Crystal & Case & Functional & Remark & log10 of the thermal desorption rate constant k$_{des}$ in s⁻¹ at 200 °C & log10 of the thermal desorption rate constant k$_{des}$ in s⁻¹ at 300 °C & log10 of the thermal desorption rate constant k$_{des}$ in s⁻¹ at 400 °C \\
\hline
CH2NH adsorbed on Si-terminated MnP-type RhSi(011) (axes b < a < c) & - & detailed balance with unit sticking on RPBE//rev-vdW-DF2 & the same calculation in rev-vdW-DF2 missed its lab check on binding energies & 10.2 & 11.5 & 12.4 \\
adsorbed BHCl$_2$ on Mo(110) & - & detailed balance with unit sticking on r2SCAN+rVV10//rev-vdW-DF2 & the same calculation in rev-vdW-DF2 missed its lab check on binding energies & -10.5 & -5.7 & -2.3 \\
cyclopentadiene/Pt(111) adsorption system & - & detailed balance with unit sticking on rev-vdW-DF2 & this method missed its lab check on binding energies & -5.8 & -1.6 & 1.4 \\
Al(CH$_3$CH(CH$_2$)CH$_3$)Cl$_2$ on the Al-terminated RuAl(100) surface & - & detailed balance with unit sticking on r2SCAN+rVV10//rev-vdW-DF2 & the same calculation in rev-vdW-DF2 missed its lab check on binding energies & -7.1 & -2.6 & 0.4 \\
HN(CH$_3$)$_2$* on Al-terminated Al$_3$Ti(110) & - & detailed balance with unit sticking on RPBE//rev-vdW-DF2 & the same calculation in rev-vdW-DF2 missed its lab check on binding energies & 12.3 & 13.0 & 13.5 \\
AlH$_2$(N(CH$_3$)$_2$) adsorbed at the Al/Sc-terminated (111) face of Al$_3$Sc & - & detailed balance with unit sticking on rev-vdW-DF2 & this method missed its lab check on binding energies & -3.0 & 0.6 & 3.2 \\
MoCl$_4$ adsorbed on the Si-terminated (10-11) surface of hexagonal MoSi$_2$ & - & detailed balance with unit sticking on rev-vdW-DF2 & this method missed its lab check on binding energies; the surface itself rearranges; some starts fell apart, so it may be short-lived & -7.9 & -3.4 & -0.3 \\
adsorbed WOF$_2$ on W(110) & - & detailed balance with unit sticking on optB88-vdW//rev-vdW-DF2 & the same calculation in rev-vdW-DF2 missed its lab check on binding energies & -30.5 & -22.1 & -16.3 \\
Hacac adsorbed on Ru(10-15) & Hacac: acetylacetone (enol) & detailed balance with unit sticking on RPBE//rev-vdW-DF2 & the same calculation in rev-vdW-DF2 missed its lab check on binding energies & 10.6 & 11.9 & 12.9 \\
Si$_3$H$_8$/TiSi$_2$(021) adsorption system (C49 phase, Si outermost layer, axes ordered a < c < b) & - & detailed balance with unit sticking on optB88-vdW//rev-vdW-DF2 & the same calculation in rev-vdW-DF2 missed its lab check on binding energies; an adsorbate has partly split & 9.6 & 11.1 & 12.1 \\
adsorbed CHCCHCO on Rh(111) & - & detailed balance with unit sticking on RPBE//rev-vdW-DF2 & the same calculation in rev-vdW-DF2 missed its lab check on binding energies & -7.5 & -2.7 & 0.6 \\
ScCp2Cl adsorbed on Sc/Si-terminated ScSi(010) (axes c < a < b) & - & detailed balance with unit sticking on rev-vdW-DF2 & this method missed its lab check on binding energies & -7.5 & -3.0 & 0.1 \\
HCN/IrAl(110) with mixed Al/Ir termination & - & detailed balance with unit sticking on RPBE//rev-vdW-DF2 & the same calculation in rev-vdW-DF2 missed its lab check on binding energies & 11.9 & 12.8 & 13.3 \\
TaF$_5$/ε-TaN(10-11) (N-terminated surface) & - & detailed balance with unit sticking on r2SCAN+rVV10//rev-vdW-DF2 & the same calculation in rev-vdW-DF2 missed its lab check on binding energies; some starts fell apart, so it may be short-lived & -22.8 & -15.7 & -10.8 \\
SiH$_4$* on Si-terminated Mo$_3$Si(110) & - & detailed balance with unit sticking on optB88-vdW//rev-vdW-DF2 & the same calculation in rev-vdW-DF2 missed its lab check on binding energies & 3.5 & 5.7 & 7.3 \\
adsorbed SiHF$_3$ on Ir(211) & - & detailed balance with unit sticking on rev-vdW-DF2 & this method missed its lab check on binding energies & 12.8 & 13.1 & 13.2 \\